Calculations on La3Pt2CuIn3 (P-62m) (+4.5% shear strain between [0001] and [1-100]) with r2SCAN yield a calculated band gap of 0.00 eV.
With TM, we obtain for rhombohedral GaSiSbN4 (R3, No. 146) (remark: doubtful: the cell isn't fully relaxed) a calculated band gap of 1.36 eV.
Calculations on tetragonal CsRbMnCl4Br2 (I-4m2, No. 119) with r2SCAN yield a calculated band gap of 0.83 eV.
With r2SCAN, we obtain for MgIn2HfO6 (R-3) (-1.5% uniaxial strain along [1-100], other dimensions held) a calculated band gap of 3.22 eV.